Computed values

crystal; symmetry; system; method; remark; result
gaseous In(allyl)Me; -; name: (allyl)(methyl)indium; binary-encounter-Bethe (BEB) theory on Hartree-Fock orbitals with an ωB97M-V threshold; not checked against measurements; "Maxwell-averaged electron ionisation rate coefficient ⟨σv⟩ at T_e = 2 eV 1.1e-15 m³/s; Maxwell-averaged electron ionisation rate coefficient ⟨σv⟩ at T_e = 3 eV 5.9e-15 m³/s; Maxwell-averaged electron ionisation rate coefficient ⟨σv⟩ at T_e = 5 eV 2.8e-14 m³/s; Maxwell-averaged electron ionisation rate coefficient ⟨σv⟩ at T_e = 10 eV 1.2e-13 m³/s"
titanium disilicide; Cmcm; neutral silicon vacancy, lowest-energy V_Si site, Δμ_Si = 0 relative to the elemental phase; r2SCAN meta-GGA; not checked against measurements; formation energy E_f 0.69 eV